First-principles data

Compound  System  Theory  Remark  Result
IrAl (CsCl prototype), Σ5 (310)[001] symmetric tilt grain boundary, interstitial H  one solute per 0.85 nm² of boundary area  RPBE  not checked against measurements  segregation energy from an interstitial site in bulk IrAl (negative if bound) (most stable site) -1.42 eV
interstitial F at the metastable form of the coincidence interface of IrAl(110) with O-terminated α-quartz SiO2(0001)  energetically preferred interstitial site, solute coverage of one atom per 1.27 nm², surface unit cells matched 10:6, relative rotation 0°, 1.4% and -0.6% strain on SiO₂  DFT (r2SCAN)  not checked against measurements; an idealized interface, with no sites tried inside the SiO2; the partner has distorted; the clean interface may be only metastable; the host has moments that may be an artifact  segregation energy from an interstitial site in bulk IrAl (negative if bound) -5.95 eV